Calculated properties

Task: estimate the DFT-r2SCAN result for a substitutional F impurity at the O site in m-HfO2 (charge -1, on the O site with 3 Hf at 2.04 to 2.14 Å, atom: Hf with 6 O at 2.07 to 2.28 Å and 1 F at 2.24 Å, 2.2 Å from the defect).
Answer: ground-state q_Bader(Hf) 2.30 e and Bader charge difference Δq of Hf (defective minus pristine crystal) -0.35 e